GaAl4PAs4 [Imm2], (100) surface, 8.0 Å film | DFT-HSE06 | calculated band gap 1.90 eV